DFT results

At the rev-vdW-DF2 level, orthorhombic ordered GeS0.5Se0.5 (Pmc2_1) shows a formation energy of -0.31 eV/atom.